Simulation summary

The Ruᵢ defect in monoclinic hafnium(IV) oxide (space group No. 14) (charge +1, spin 1/2, about Ci symmetry, nucleus: Hf with 7 O at 2.04 to 2.24 Å, 7.03 Å from the atom with the most spin, mean of 2 alike) was studied in HSE (remark: hardly checked against measurements for such a metal; the isotropic part lacks core polarization), where its principal component of A(¹⁷⁷Hf) with the smallest absolute value equals 1.26 MHz, its intermediate-magnitude principal value of the ¹⁷⁷Hf hyperfine tensor equals 1.29 MHz and its ¹⁷⁷Hf HFC principal value A_ii (greatest in magnitude) equals 1.44 MHz.